DFT results

## InGaSeTe (P63mc), sheet, 3 layers
r²SCAN+rVV10 results
cleavage energy Ecl: 0.27 J/m^2

## HfSn2Se6 (hafnium tin selenide) (P-3m1), neutral v(Se) (site 3 of 3), 36-atom cell, chemical potentials of the pure elements
rVV10 results
energy of formation: 0.97 eV

## La4Ru4AlGa intermetallic (C2)
MACE-MPA-0 (machine-learned potential) results
mean atomic volume: 22.1 Å^3/atom

## V2Rh3 (Immm), (001) surface, 13.7 Å film
DFT-r2SCAN results
mean nearest-neighbour distance: 2.564 angstrom
distance between the top and bottom atomic planes of the slab: 12.24 angstrom
shortest interatomic distance d_min: 2.546 angstrom

## ScInCrF6 (scandium indium chromium fluoride) (C2), (100) surface plane, film 8.7 angstroms in thickness
r²SCAN+rVV10 results
largest on-site spin moment: 3.190 μB

## ZrS2I2 (C2/m)
r²SCAN+D3(BJ)-ATM results
directionally averaged hole effective mass (harmonic mean): 1.964 m0

## PtSSe (C2/m), 2D form, N = 3 layers
DFT (LDA) results
calculated Eg^dir: 0.855 eV

## Ga7PAs5Sb (Cm)
DFT-r2SCAN results
a-axis length: 13.36 angstrom
b-axis length: 4.035 angstrom
unit-cell parameter c: 12.09 angstrom

## Hf2ZrN4 (hafnium zirconium nitride) (Cmcm), neutral Hf(Zr), supercell of 42 atoms
DFT-r2SCAN results
mean outward displacement of first-shell atoms from the defect site: -0.015 angstrom
greatest distance moved by any host atom: 0.022 angstrom

## Nb7Ir6 intermetallic (R-3m), neutral N(i), supercell of 52 atoms
DFT-r2SCAN results
density of states within about 0.4 eV of the Fermi energy: 0.752 states/eV per atom

## Lu2ZrO5 (lutetium zirconium oxide) (Cmcm)
HISS+SOC results
calculated Eg^dir: 6.668 eV
directionally averaged hole effective mass (harmonic mean): 1.478 m0

## CdVO3 (cadmium vanadium oxide) (Pnma), (100) surface plane, film 14.3 angstroms in thickness
BEEF-vdW results
magnetic moment per atom: 0.20 μB/atom

## Sn5Ge3Si4 (Pm), P(Si) (next to 2 Ge and 2 Si), 1-in-8 replacement
DFT (LDA) results
energy of substitution: 0.31 eV

## Y3Co2 intermetallic (P-3m1)
DFT (LDA) results
remark: doubtful: it includes the strain energy of another functional's geometry
formation energy from the elements: -0.13 eV/atom

## TaWO4 (tantalum tungsten oxide), (100) slab, thickness ≈ 8 Å, indexed as {001} in the underlying tetragonal cell, Nb substituted for the outermost Ta
DFT-HSE06 results
remark: doubtful: this k-mesh is coarse for a metal
workfunction: 3.17 eV

## K2B2S7 (P-1)
DFT-r2SCAN results
a-axis length: 6.848 angstrom
b-axis length: 8.212 angstrom
unit-cell parameter c: 10.53 angstrom

## LiCdInSe3 (lithium cadmium indium selenide) (Cm), (010) surface plane, film 4.2 angstroms in thickness
vdW-DF-C09 results
electron affinity χ: 3.72 eV

## Hf2SSe3, Sb(Se) (site 1 of 3) in a sheet, 1-in-18 replacement
rev-vdW-DF2 results
calculated widest gap in the density of states around EF: 0.374 eV
calculated E_gap (HOMO-LUMO): 0.000 eV

## Hg2Mo2O7 (mercury molybdenum oxide) (P2/c), Cd(Hg), 1-in-8 replacement
DFT-HSE06 results
energy of substitution: -0.66 eV

## Ac4CoCl5 (Immm)
r²SCAN+rVV10 results
mean atomic volume: 30.4 Å^3/atom

## Ag2PbMnCl6 (silver lead manganese chloride) (R-3)
DFT-PBEsol results
remark: without LO-TO splitting
maximum zone-center phonon frequency (no LO-TO splitting): 241 1/cm

## rhombohedral graphite (C) (R-3m), Li substituting for C, 1 in 64
SevenNet-l3i5 (machine-learned potential) results
remark: doubtful: it includes the strain energy of another functional's geometry
energy of substitution: 5.75 eV

## K4Ag2SbBi (Amm2), neutral v(Sb), supercell of 32 atoms
HLE16 results
remark: doubtful
net spin magnetization integrated over the cell: 0.998 μB

## In3Ga2AlAs6 (P1), P substituting for As (site 1 of 3), 1 in 18
DFT-PBEsol results
energy of substitution: -0.07 eV